Simulation summary

HSE06 predicts that Hf0.5Zr0.5O2:Sr (Pca2₁, 3.12% cation-site substitution, 1.56% of O sites vacant for charge balance) (fully relaxed (zero stress), one Zr16Hf15SrO63 SQS realization, single ferroelectric domain, Voigt axes 1 ∥ long lattice vector and 3 ∥ P counted from fluorite) (remark: not checked against measurements) has an elastic modulus C44 of 90 GPa, an elastic modulus C55 of 79 GPa and an elastic modulus C66 of 115 GPa.
r2SCAN+rVV10 gives ZrO2:Ca (Pca2₁, 3.12% cation-site substitution, 1.56% of O sites vacant for charge balance) (fully relaxed (zero stress), one Zr31CaO63 SQS realization, single ferroelectric domain, Voigt axes 1 ∥ long lattice vector and 3 ∥ P counted from fluorite) (remark: not checked against measurements) an elastic modulus C44 of 83 GPa, an elastic modulus C55 of 81 GPa and an elastic modulus C66 of 114 GPa.
r2SCAN+rVV10 predicts that HfO2:Ca (Pca2₁, 9.38% cation-site substitution, 4.69% of O sites vacant for charge balance) (fully relaxed (zero stress), one Hf29Ca3O61 SQS realization, single ferroelectric domain, Voigt axes 1 ∥ long lattice vector and 3 ∥ P counted from fluorite) (remark: not checked against measurements; the polar phase is strongly distorted; a more distorted form of the stress-free polar phase is lower) has an elastic modulus C44 of 66 GPa, an elastic modulus C55 of 57 GPa and an elastic modulus C66 of 83 GPa.
LDA predicts that polar orthorhombic (Pca21) Hf0.5Zr0.5O2 with Sc on 3.12% of the cation sites and P on 3.12% of the cation sites (stress-free, one quasi-random Hf15Zr15ScPO64 cell, single domain, axis 1 the long one and 3 along the polarization as counted from fluorite) (remark: not checked against measurements) has an elastic modulus C44 of 85 GPa, an elastic modulus C55 of 86 GPa and an elastic modulus C66 of 121 GPa.
r2SCAN+rVV10 predicts that polar o-HfO2 co-doped on the cation sublattice with Al (12.5%) and Ta (12.5%) (fully relaxed (zero stress), one Hf24Al4Ta4O64 SQS realization, single ferroelectric domain, Voigt axes 1 ∥ long lattice vector and 3 ∥ P counted from fluorite) (remark: not checked against measurements) has an elastic modulus C44 of 79 GPa, an elastic modulus C55 of 49 GPa and an elastic modulus C66 of 100 GPa.
LDA gives the polar Pca2₁ phase of ZrO2 with 6.25 cat.% Si ((001)-oriented film, ε = -1% (biaxial), one Zr30Si2O64 special quasirandom structure, monodomain, x1 along the long cell axis, x3 along P referenced to fluorite) (remark: not checked against measurements) an elastic modulus C44 of 71 GPa, an elastic modulus C55 of 49 GPa and an elastic modulus C66 of 101 GPa.
r2SCAN gives HfO2:Gd (Pca2₁, 6.25% cation-site substitution, 1.56% of O sites vacant for charge balance) ((111)-oriented film, ε = +3% (biaxial), one Hf30Gd2O63 special quasirandom structure, monodomain, x1 along the long cell axis, x3 along P referenced to fluorite) (remark: not checked against measurements) an elastic modulus C44 of 75 GPa, an elastic modulus C55 of -4 GPa and an elastic modulus C66 of 75 GPa.
LDA gives polar orthorhombic (Pca21) Hf0.5Zr0.5O2 with Y on 12.5% of the cation sites and compensating vacancies on 3.12% of the O sites ((111) film at 0% biaxial strain, one quasi-random Hf14Zr14Y4O62 cell, single domain, axis 1 the long one and 3 along the polarization as counted from fluorite) (remark: not checked against measurements) an elastic modulus C44 of 68 GPa, an elastic modulus C55 of 67 GPa and an elastic modulus C66 of 96 GPa.
LDA predicts that Y,Gd-codoped polar orthorhombic (Pca2_1) Hf0.5Zr0.5O2 with Y on 6.25% and Gd on 6.25% of the cation sites and compensating vacancies on 3.12% of the O sites (fully relaxed (zero stress), one Hf14Zr14Y2Gd2O62 SQS realization, single ferroelectric domain, Voigt axes 1 ∥ long lattice vector and 3 ∥ P counted from fluorite) (remark: not checked against measurements) has an elastic modulus C44 of 69 GPa, an elastic modulus C55 of 67 GPa and an elastic modulus C66 of 98 GPa.
PBEsol predicts that polar orthorhombic (Pca2_1) ZrO2, Si on 6.25% of cation sites, uncompensated O vacancies on 3.12% of O sites (fully relaxed (zero stress), one Zr30Si2O62 SQS realization, single ferroelectric domain, Voigt axes 1 ∥ long lattice vector and 3 ∥ P counted from fluorite) (remark: not checked against measurements) has an elastic modulus C44 of 73 GPa, an elastic modulus C55 of 53 GPa and an elastic modulus C66 of 90 GPa.
PBEsol predicts that polar o-ZrO2 co-doped on the cation sublattice with La (6.25%) and Nb (6.25%) ((001)-oriented film, ε = 0% (biaxial), one Zr28La2Nb2O64 special quasirandom structure, monodomain, x1 along the long cell axis, x3 along P referenced to fluorite) (remark: not checked against measurements) has an elastic modulus C44 of 76 GPa, an elastic modulus C55 of 74 GPa and an elastic modulus C66 of 109 GPa.
r2SCAN+rVV10 predicts that Sr-doped polar orthorhombic HfO2 (Pca2₁) with Sr on 6.25% of cation sites, compensating vacancies on 3.12% of O sites, and the dopants filling adjacent cation planes normal to b in turn (fully relaxed Hf30Sr2O62 supercell, single-domain, x_1 along the long axis and x_3 along P, with P referenced to fluorite) (remark: not checked against measurements) has an elastic modulus C44 of 91 GPa, an elastic modulus C55 of 78 GPa and an elastic modulus C66 of 113 GPa.
r2SCAN predicts that polar orthorhombic (Pca21) ZrO2 with N on 3.12% of the anion sites and compensating vacancies on 1.56% of the O sites (stress-free, Zr32O61N2 cell, single domain, axis 1 the long one and 3 along the polarization as counted from fluorite) (remark: not checked against measurements) has an elastic modulus C44 of 81 GPa, an elastic modulus C55 of 79 GPa and an elastic modulus C66 of 112 GPa.
HSE06 gives Hf0.5Zr0.5O2:Fe (Pca2₁, 12.5% cation-site substitution, 3.12% of O sites vacant for charge balance) (fully relaxed (zero stress), one Hf14Zr14Fe4O62 SQS realization, single ferroelectric domain, Voigt axes 1 ∥ long lattice vector and 3 ∥ P counted from fluorite) (remark: not checked against measurements) an elastic modulus C44 of 74 GPa, an elastic modulus C55 of 51 GPa and an elastic modulus C66 of 85 GPa.
LDA predicts that HfO2:Ca (Pca2₁, 3.12% cation-site substitution, 1.56% of O sites vacant for charge balance) ((001)-oriented film, ε = -1% (biaxial), one Hf31CaO63 special quasirandom structure, monodomain, x1 along the long cell axis, x3 along P referenced to fluorite) (remark: not checked against measurements) has an elastic modulus C44 of 93 GPa, an elastic modulus C55 of 97 GPa and an elastic modulus C66 of 137 GPa.
PBEsol gives HfO2:Cr (Pca2₁, 6.25% cation-site substitution, 1.56% of O sites vacant for charge balance) (fully relaxed (zero stress), one Hf30Cr2O63 SQS realization, single ferroelectric domain, Voigt axes 1 ∥ long lattice vector and 3 ∥ P counted from fluorite) (remark: not checked against measurements) an elastic modulus C44 of 86 GPa, an elastic modulus C55 of 78 GPa and an elastic modulus C66 of 123 GPa.
r2SCAN predicts that the polar Pca2₁ phase of Hf0.5Zr0.5O2 with 6.25 cat.% Si ((001)-oriented film, ε = -2% (biaxial), one Hf15Zr15Si2O64 special quasirandom structure, monodomain, x1 along the long cell axis, x3 along P referenced to fluorite) (remark: not checked against measurements) has an elastic modulus C44 of 80 GPa, an elastic modulus C55 of 42 GPa and an elastic modulus C66 of 110 GPa.
r2SCAN gives HfO2:Mn (Pca2₁, 6.25% cation-site substitution, 3.12% of O sites vacant for charge balance) (fully relaxed (zero stress), one Hf30Mn2O62 SQS realization, single ferroelectric domain, Voigt axes 1 ∥ long lattice vector and 3 ∥ P counted from fluorite) (remark: not checked against measurements) an elastic modulus C44 of 83 GPa, an elastic modulus C55 of 77 GPa and an elastic modulus C66 of 114 GPa.
r2SCAN+rVV10 gives HfO2:Dy (Pca2₁, 6.25% cation-site substitution, 1.56% of O sites vacant for charge balance) (fully relaxed (zero stress), one Hf30Dy2O63 SQS realization, single ferroelectric domain, Voigt axes 1 ∥ long lattice vector and 3 ∥ P counted from fluorite) (remark: not checked against measurements) an elastic modulus C44 of 92 GPa, an elastic modulus C55 of 86 GPa and an elastic modulus C66 of 125 GPa.
r2SCAN predicts that polar orthorhombic (Pca21) ZrO2 with Tm on 12.5% of the cation sites and compensating vacancies on 3.12% of the O sites (stress-free, one quasi-random Zr28Tm4O62 cell, single domain, axis 1 the long one and 3 along the polarization as counted from fluorite) (remark: not checked against measurements; the polar phase is strongly distorted) has an elastic modulus C44 of 48 GPa, an elastic modulus C55 of 62 GPa and an elastic modulus C66 of 77 GPa.
LDA gives the polar Pca2₁ phase of HfO2 with 6.25 cat.% Sn (fully relaxed (zero stress), one Hf30Sn2O64 SQS realization, single ferroelectric domain, Voigt axes 1 ∥ long lattice vector and 3 ∥ P counted from fluorite) (remark: not checked against measurements) an elastic modulus C44 of 96 GPa, an elastic modulus C55 of 97 GPa and an elastic modulus C66 of 141 GPa.
r2SCAN+rVV10 predicts that polar orthorhombic (Pca2_1) HfO2, Si on 3.12% of cation sites, uncompensated O vacancies on 1.56% of O sites (fully relaxed (zero stress), one Hf31SiO63 SQS realization, single ferroelectric domain, Voigt axes 1 ∥ long lattice vector and 3 ∥ P counted from fluorite) (remark: not checked against measurements) has an elastic modulus C44 of 95 GPa, an elastic modulus C55 of 90 GPa and an elastic modulus C66 of 128 GPa.
LDA predicts that polar o-HfO2 co-doped on the cation sublattice with Lu (3.12%) and Ta (3.12%) (fully relaxed (zero stress), one Hf30LuTaO64 SQS realization, single ferroelectric domain, Voigt axes 1 ∥ long lattice vector and 3 ∥ P counted from fluorite) (remark: not checked against measurements) has an elastic modulus C44 of 96 GPa, an elastic modulus C55 of 101 GPa and an elastic modulus C66 of 143 GPa.
PBEsol gives the polar Pca2₁ phase of Hf0.5Zr0.5O2 with 12.5 cat.% Ce (fully relaxed (zero stress), one Hf14Zr14Ce4O64 SQS realization, single ferroelectric domain, Voigt axes 1 ∥ long lattice vector and 3 ∥ P counted from fluorite) (remark: not checked against measurements) an elastic modulus C44 of 80 GPa, an elastic modulus C55 of 77 GPa and an elastic modulus C66 of 111 GPa.